1. am-InGaZnO4, O atom (bonded to 2 In, 1 Ga and 1 Zn; to 1 In, 1 Ga and 1 Zn without the defect; 2.54 Å from the defect) at interstitial H (charge -1; as H on metal; nearest metals Zn at 1.6 Å, Zn at 1.7 Å, In at 3.2 Å, In at 3.2 Å and Ga at 3.3 Å): HSE06 on r2SCAN geometries (remark: such values missed their lab check; a learned potential made the glass; usually not the lowest form at this charge) quadrupole coupling C_Q of ¹⁷O -2.36 MHz